{"formula": "β-Ga2O3", "sg": "C2/m", "case": "Be on Ga's site next to N on O's site", "xc": "PBE0", "remark": "the host may rearrange around Be_Ga–N_O(+3)", "binding energy (positive if they attract) (Be_Ga(0) + N_O(+3) → Be_Ga–N_O(+3)) [eV]": 2.16}
{"formula": "cubic In2O3", "case": "(F_i + F_i) complex", "xc": "HSE06", "remark": "F_i–F_i can rearrange into a lower defect; F_i can rearrange into a lower defect", "binding energy (positive if they attract) (F_i(-1) + F_i(0) → F_i–F_i(-1)) [eV]": 0.20, "binding energy (positive if they attract) (F_i(-1) + F_i(-1) → F_i–F_i(-2)) [eV]": -0.21}